Simulation summary

Task: estimate the hybrid DFT (HSE06) result for interstitial H near the interface of amorphous Al2O3 on ZnO(11-20) (distance 5.5 Å into ZnO from interface 1, bonding: 1 O at q = +1, 3 Zn at q = -1) (remark: one site in one model; one charge is only metastable; this method missed its lab check).
Answer: +1/-1 CTL referenced to the VBM of amorphous Al<sub>2</sub>O<sub>3</sub> 2.93 eV and separation between the amorphous Al<sub>2</sub>O<sub>3</sub> conduction-band edge and the +1/-1 trap level, E<sub>C</sub> − E<sub>t</sub> 2.51 eV

Task: estimate the DFT (r2SCAN) result for V_O with added F near the a-Al<sub>2</sub>O<sub>3</sub>/a-SiO<sub>2</sub> interface (2.1 Å from interface 1 on the amorphous Al<sub>2</sub>O<sub>3</sub> side) (remark: one site in one model; the glass itself may hold the carrier; includes a wider rearrangement of the stack; the same calculation in HSE06 missed its lab check).
Answer: +1/-1 CTL referenced to the VBM of amorphous Al<sub>2</sub>O<sub>3</sub> 3.75 eV

Q: What does hybrid DFT (HSE06) give for Ga on As's site near the interface of Al2O3 on cation-terminated In0.5Ga0.5As(001) (2.6 Å into the In0.5Ga0.5As from interface 1, the upper cation-terminated (001) face of In0.5Ga0.5As against Al2O3, at a site bonded to 2 Ga + 2 In) (remark: one site in one model; one charge is only metastable; includes a wider rearrangement of the stack; not converged with the cell's size; its depth differs with its charge; this method missed its lab check)?
A: The +1/0 CTL referenced to the VBM of amorphous Al<sub>2</sub>O<sub>3</sub> is 2.30 eV and the separation between the amorphous Al<sub>2</sub>O<sub>3</sub> conduction-band edge and the +1/0 trap level, E<sub>C</sub> − E<sub>t</sub> is 3.13 eV.

Q: What does hybrid DFT (HSE06) give for a vacant O site near the interface of orthorhombic-phase Hf<sub>0.5</sub>Zr<sub>0.5</sub>O<sub>2</sub>(100) on amorphous Al<sub>2</sub>O<sub>3</sub> (site 2.1 Å inside orthorhombic Hf<sub>0.5</sub>Zr<sub>0.5</sub>O<sub>2</sub>, counted from interface 1, coordinated to 2 Hf and 1 Zr) (remark: one site in one model; this method missed its lab check)?
A: The +1/0 CTL referenced to the VBM of amorphous Al<sub>2</sub>O<sub>3</sub> is 4.15 eV, the separation between the amorphous Al<sub>2</sub>O<sub>3</sub> conduction-band edge and the +1/0 trap level, E<sub>C</sub> − E<sub>t</sub> is 1.29 eV, the defect charge transition energy (0/-2) above the valence band edge of orthorhombic Hf<sub>0.5</sub>Zr<sub>0.5</sub>O<sub>2</sub> is 5.33 eV, the (0/-2) defect level below E<sub>C</sub> of o-Hf<sub>0.5</sub>Zr<sub>0.5</sub>O<sub>2</sub> is 0.24 eV, the 0/-2 CTL referenced to the VBM of amorphous Al<sub>2</sub>O<sub>3</sub> is 5.04 eV and the separation between the amorphous Al<sub>2</sub>O<sub>3</sub> conduction-band edge and the 0/-2 trap level, E<sub>C</sub> − E<sub>t</sub> is 0.40 eV.

Task: estimate the hybrid DFT (HSE06) result for a vacant O site near the interface of orthorhombic-phase HfO<sub>2</sub>(100) on amorphous Al<sub>2</sub>O<sub>3</sub> (4.6 Å into orthorhombic HfO<sub>2</sub> from interface 2, site bonded to 3 Hf) (remark: one site in one model; a metastable level; this method missed its lab check).
Answer: -1/-2 CTL referenced to the VBM of amorphous Al<sub>2</sub>O<sub>3</sub> 4.60 eV and separation between the amorphous Al<sub>2</sub>O<sub>3</sub> conduction-band edge and the -1/-2 trap level, E<sub>C</sub> − E<sub>t</sub> 0.84 eV

Task: estimate the hybrid DFT (HSE06) result for substitutional N on an O site near the amorphous Al<sub>2</sub>O<sub>3</sub>/amorphous In<sub>3</sub>GaZn<sub>2</sub>O<sub>8</sub> interface (6.9 Å deep in the a-In<sub>3</sub>GaZn<sub>2</sub>O<sub>8</sub> layer measured from interface 1, bonded to 1 Ga, 1 In and 2 Zn) (remark: one site in one model; a metastable level; the glass itself may hold the carrier; includes a wider rearrangement of the stack; not converged with the cell's size; its depth differs with its charge; this method missed its lab check).
Answer: +4/+3 CTL referenced to the VBM of amorphous Al<sub>2</sub>O<sub>3</sub> 1.47 eV and separation between the amorphous Al<sub>2</sub>O<sub>3</sub> conduction-band edge and the +4/+3 trap level, E<sub>C</sub> − E<sub>t</sub> 3.97 eV